- surface reaction CH(a) → C(a) + H(a) on the Mo(321) facet: harmonic transition-state theory on RPBE//rev-vdW-DF2 log10 of the forward rate constant in s⁻¹ at 200 °C 6.0, log10 of the forward rate constant in s⁻¹ at 300 °C 7.2, log10 of the forward rate constant in s⁻¹ at 400 °C 8.1, log10 of the site-normalized backward rate constant in s⁻¹ at unit coverages, 300 °C 5.0
- reaction Ir(hfac)* + O* → Ir(CF3C(O)CC(CF3)O)* + OH* on Ir(111), hfac: hexafluoroacetylacetonate: harmonic transition-state theory on rev-vdW-DF2 (remark: this method missed its lab check on barriers; the barrier may be too low, as DFT didn't follow the whole path) log10 of the forward rate constant in s⁻¹ at 200 °C, per site at unit coverages -5.8, log10 of the forward rate constant in s⁻¹ at 300 °C, per site at unit coverages -2.6, log10 of the forward rate constant in s⁻¹ at 400 °C, per site at unit coverages -0.4, log10 of the site-normalized backward rate constant in s⁻¹ at unit coverages, 300 °C 0.0